With TASK, we obtain for a (10-11) slab of Ca₃N₂ (tricalcium dinitride) (space group P-3m1, #164) (d_slab = 8.9 Å) (remark: doubtful: the result may have an error that comes from the set-up or the analysis) a calculated energy band gap of 1.6 eV. Experimentally, bulk Ca3N2 (α, anti-bixbyite, Ia-3) has a band gap of 1.55 eV.
With GAM, we obtain for a P_{S} center (next to 3 Hg and 1 Zn) in ordered Hg₀.₂₅Zn₀.₇₅S₀.₇₅Te₀.₂₅ (space group P3m1, #156) (1 out of 12) (remark: doubtful: the moment doesn't fit the electron count, so bands are partly filled on this k-mesh) a total spin magnetic moment of the cell of 0.559 Bohr magnetons and a max. atomic spin moment ms of 0.053 Bohr magnetons.
With HSE06+D3(BJ), we obtain for a sheet of PtTa2Se6 (space group C2/m) (1 layer) a calculated energy band gap of 0.0 eV.
With r²SCAN+SOC, we obtain for AuPtTi (110) (space group I4mm, #107) (d_slab = 9.4 Å) a workfunction of 4.8 eV.